Computed values

Crystal  Space group  System  Theory  Remark  Result
P on an interfacial Si site (coincidence interface, Si-terminated CoSi<sub>2</sub>(111) / N-terminated WC-type TaN(0001))  -  one solute atom per 0.86 nm², with TaN strained -2.2% and -2.2% to fit a 7:12 surface-cell match at 10.9° rotation  RPBE  not checked against measurements; an idealized interface, with no sites tried inside the TaN; a lower structure may exist; the clean interface may be only metastable  E<sub>seg</sub>,min (from a substitutional site in bulk CoSi<sub>2</sub>, negative if bound) -0.24 eV
gaseous Si(OMe)(OEt)  -  name: ethoxo(methoxo)silicon  r²SCAN-D4//ωB97X-D3(BJ)  not checked against measurements  IE_v 8.80 eV; adiabatic ionisation energy 8.13 eV
the second transition state in the aqueous cleavage of the Si-H bond of SiH(GeH3)F-H (a cluster model of SiGe) by HF2⁻  -  3 further explicit waters, etchant at 1 mol/L, associative path; at this point: Si-H breaks and H transfer  B3LYP-D4/C-PCM  -  r(Si–H_leaving) 1.874 angstrom; abs(ν<sub>imag</sub>) 534 1/cm
bare, unpassivated (110) NiAl  -  Si atom (bonded to 2 Cl, and to 2 Ni of the surface) of intact adsorbed SiCl2, surface coverage 1.08 nm⁻²  r²SCAN+rVV10  -  bond length d(Si-Cl) 2.09 angstrom; Si–Ni bond length to the surface 2.24 angstrom; height above the topmost non-hydrogen atom of the adsorbate-free surface 1.7 angstrom
dipolar dissociation (DD) channel e + BH<sub>2</sub>(AsH<sub>3</sub>) → H⁻ + [BH(AsH<sub>3</sub>)]⁺ + e (gas phase, rearranged cation)  -  -  PBE0-D3(BJ)//ωB97X-D3(BJ)  not checked against measurements; the neutral has a lower form  0 K thermochemical threshold energy 9.97 eV
the gas-phase dissociative electron attachment e⁻ + CH2F2 → CH2F⁻ + F  -  -  ωB97M-V//ωB97X-D3(BJ)  not checked against measurements  0 K thermochemical threshold energy 4.88 eV
gaseous SiMe3(NHMe)  -  name: trimethyl(methylamino)silane  CCSD(T)//ωB97X-D3(BJ)  not checked against measurements  IE_v 8.66 eV; adiabatic ionisation energy 8.13 eV
InGaZnO<sub>4</sub> in a low-density amorphous state at 5.53 g/cm³  -  Zn atom (bonded to 4 O; 2.96 Å from the defect) at interstitial H (charge +1; as a hydroxyl; nearest metals In at 2.6 Å, In at 2.7 Å, Zn at 2.8 Å, Zn at 3.0 Å and In at 3.1 Å)  DFT-r2SCAN  not checked against measurements; a learned potential made the glass; without the cell's charged background, about 0.2 eV higher per unit of positive charge; with the core hole its sign may differ  initial-state Zn 1s core-level shift (CLS) from the mean Zn binding energy in the defect-free film 0.06 eV; initial-state Zn 1s core-level shift (CLS) from the same atom's binding energy in the pristine structure -0.01 eV
H:Si<sub>0.5</sub>Ge<sub>0.5</sub>(100)-(2×1) with both atoms of every dimer singly H-terminated  -  surface Si atom (bonded to H and Ge, and to 2 O of the adsorbate; 0.9 Å above the adsorbate-free surface's top heavy atom) beside reacted RuO4 (split into O3Ru (on Ge and Si) and O (on Si)), surface coverage 0.82 nm⁻²  PBEsol ΔSCF on r²SCAN+rVV10 geometries  its lab check passed, but had no case like this; one random arrangement of the alloy; other products may be lower  Si 2p3/2 XPS peak position on a binding-energy scale zeroed at the adsorbate-free surface's vacuum level and calibrated with one measured line 105.48 eV; Si 2p3/2 binding energy shift relative to the substrate peak 1.39 eV
layered hexagonal ZnO doped with 8.33 cat% Sr, held flat  -  cell and ions relaxed to zero stress, single Zn<sub>44</sub>Sr<sub>4</sub>O<sub>48</sub> SQS cell  HSE06 on r²SCAN+rVV10 geometries  not checked against measurements  energy relative to the wurtzite phase 137.6 meV per formula unit
amorphous Si3N4 with 4.3 NH2 and 4.3 NH per nm²  -  trimethoxy(phenyl)silane adsorbed, 1.16 nm² cell  r²SCAN+rVV10  not checked against measurements; one patch of a glass that a learned potential made; the reference surface relaxed to a lower form; the slab has a lower form  energy of molecular adsorption, with negative values meaning bound -0.99 eV
GaN  No. 216  substitutional B on the Ga site at the (111) intrinsic stacking fault, q = 0  PBEsol on r²SCAN geometries  not checked against measurements  ΔE<sub>seg</sub> (site adjacent to the fault plane, nearest position, negative = segregation favored) 0.012 eV; segregation energy at the lowest-energy site near the fault (negative = bound) -0.004 eV
gaseous SnMe(NH2)3  -  name: triamido(methyl)tin  r²SCAN-D4//ωB97X-D3(BJ)  not checked against measurements; the ion is at best metastable  electron affinity E(optimized neutral) − E(optimized anion) 0.05 eV; vertical photodetachment energy of the anion 1.03 eV
Si-I  -  aluminum-gallium pair (Al<sub>Si</sub>–Ga<sub>Si</sub>), energetically preferred configuration in each charge state  DFT-HSE06  -  change in defect formation energy at -1.5% volumetric strain under hydrostatic deformation, charge state 0 99 meV; change in defect formation energy at +1.5% volumetric strain under hydrostatic deformation, charge state 0 -102 meV; formation energy relative to the unstrained crystal at -2% biaxial strain in the (001) plane, most stable orientation, defect charge 0 93 meV; formation energy relative to the unstrained crystal at +2% biaxial strain in the (001) plane, most stable orientation, defect charge 0 -215 meV; strain-induced shift in formation energy for the lowest-energy defect orientation, uniaxial stress along [110], -1% strain, q = 0 -18 meV; strain-induced shift in formation energy for the lowest-energy defect orientation, uniaxial stress along [110], +1% strain, q = 0 -80 meV
Mo(110) slab with a p(2×1) array of O adatoms in threefold-coordinated hollows (½ monolayer)  -  surface Mo atom (bonded to 2 O and 10 Mo, and to F of the adsorbate; 1.1 Å below the adsorbate-free surface's top heavy atom) beside the adsorbed product of the step WF6 → WF5* + F*, surface coverage 0.89 nm⁻²  r²SCAN on r²SCAN+rVV10 geometries  the product may have lower forms  Mo Bader charge (ground state) 0.78 e; final-state Bader charge of Mo, including the core-hole charge 0.32 e
O-covered Ir(111) (0.25 ML, fcc sites, 2×2)  -  B atom (bonded to 3 Cl, and to O of the surface) of intact adsorbed BCl3, surface coverage 0.98 nm⁻²  RPBE ΔSCF on r²SCAN+rVV10 geometries  not checked against measurements; partly dissociated, with a bond stretched by over 18%; a bond of the surface opens  B 1s CLS relative to B coordinated to 3 Cl in an isolated BCl<sub>3</sub> molecule, with the pre-adsorption surface work function added -3.19 eV